First-principles data

With r2SCAN+U+rVV10, we obtain for AlMoI2Br4 in Pmc2_1, #26 a theoretical min. direct gap of 2.55 eV. With HSE06, we obtain for NaInTeSe in P6_3/mmc, #194 a theoretical min. direct gap of 1.01 eV. Calculations on cubic Li3Bi with HSE06 yield a theoretical min. direct gap of 1.62 eV. With HSE06, we obtain for KTcO(PO4) in C2/c, #15 a theoretical min. direct gap of 2.50 eV and a mass density of 4.12 g/cm³. With r2SCANh, we obtain for BaBiO2F in P4/nmm a theoretical min. direct gap of 2.50 eV, a mass density of 6.99 g/cm³ and an energy relative to competing phases of 120 meV per atom. With HSE06, we obtain for NaV2O5F in I2_12_12_1, #24 a theoretical min. direct gap of 3.15 eV. Calculations on BaThO3 in R-3c, #167 with HSE06 yield a theoretical min. direct gap of 5.22 eV. With PBE, we obtain for ordered PbTe0.5S0.5 in R-3m, #166 a theoretical min. direct gap of 0.67 eV. Calculations on ilmenite-type MgSiO3 with r²SCAN yield a theoretical min. direct gap of 7.21 eV. Measurements on MgSiO3 (enstatite, Pbca) find a band gap of 8.8 eV (300 K, normal-incidence specular reflectance). With HSE06, we obtain for LiYCoH5 in P4/nmm a theoretical min. direct gap of 1.36 eV. With HSE06, we obtain for Na3LaI6 in R3, #146 a theoretical min. direct gap of 4.52 eV. With HSE06, we obtain for BaCaHf2O6 in I-42m, #121 a theoretical min. direct gap of 5.73 eV.